DFT results

| Compound | Method | Remark | Closest Al(ads)–Mo(surf) contact [Å] | Closest Br(ads)–Mo(surf) contact [Å] | Closest H(ads)–Mo(surf) contact [Å] | Longest Al-Br bond length in the adsorbate [Å] | r(Al–H) within the adsorbate [Å] |
|---|---|---|---|---|---|---|---|
| AlHBr$_{2}$ adsorbed on the Mo(110) surface | rev-vdW-DF2 | some starts fell apart, so it may be short-lived | 2.58 | 2.88 | 1.84 | 2.40 | 1.77 |